Crystal; Space group; Functional; Volume [Å³/atom]
B2 AlPt; No. 221; PET-OMat-S (machine-learned potential); 14.8